## In4AlP3Sb2 (Imm2)
LDA results
remark: doubtful: the gap is so narrow that the bands may be crossed or inverted
theoretical bandgap: 0.05 eV

## CsPbTlCl6 (P312), (11-20) surface, 3.6 Å film
HSE06 results
theoretical bandgap: 3.75 eV

## Sr2LaMg3Pd6Hg3 (F222)
HSE06 results
theoretical bandgap: 0.00 eV

## Ta2NbW5 (I4/mmm), (1 0 0) surface, 9.0 Å slab
HSE12s results
theoretical bandgap: 0.00 eV

## CrGe2 (Pnma), (001) surface, 12.3 Å film
PBEsol results
theoretical bandgap: 0.00 eV

## MgTi2Pt2 (P4/mbm), (1 0 1) surface, 9.6 Å slab
HSE12s results
theoretical bandgap: 0.00 eV

## Rb2NiSb2 (Cmcm), (1 0 0) surface, 14.7 Å slab
r2SCAN results
theoretical bandgap: 0.29 eV

## Zr2B (R3m), (11-20) surface, 6.3 Å slab
HSE06 results
theoretical bandgap: 0.00 eV

## Hf4ZnGa (P4/mcc), (101) surface, 6.1 Å film
rev-vdW-DF2 results
theoretical bandgap: 0.00 eV

## KBa2SbO (C2/m)
r2SCANh results
theoretical bandgap: 1.01 eV

## CaCu2GeSe4 (I-42m), (1 0 0) surface, 6.1 Å slab
r2SCAN results
theoretical bandgap: 1.22 eV

## SrAgO2 (P4/mmm)
HSE06 results
theoretical bandgap: 0.00 eV

## In2Ga2P3Sb (Cm)
optB88-vdW results
theoretical bandgap: 0.00 eV

## RbGeF2Cl (P2_1/m), (0 1 0) surface, 18.0 Å slab
HSE06 results
theoretical bandgap: 4.65 eV

## Sc4Ru3Si, slab model of the (110) surface, roughly 9 angstroms thick, using the ordered phase's crystallographic axes, outermost ruthenium atoms replaced by osmium
LDA results
theoretical bandgap: 0.00 eV

## Sr2CN2F2 (P-3m1)
HISS results
theoretical bandgap: 5.55 eV